Simulation summary

Task: estimate the DFT-r2SCAN result for a Zn atom (neighbours O at 1.93, 1.99, 2.02 and 2.03 Å; nearest metal Zn at 3.03 Å; 2.16 Å from the defect) at an O vacancy (charge +2; the missing O was bonded to 2 Ga and 2 Zn; nearest metals Ga at 2.1 Å, Zn at 2.2 Å, Zn at 2.3 Å, Ga at 2.3 Å and In at 3.4 Å) in amorphous phase of InGaZnO₄ (3 K/ps quench) (remark: such values missed their lab check; a learned potential made the glass).
Answer: quadrupole coupling C_Q of ⁶⁷Zn 23.6 MHz and field-gradient asymmetry η 0.33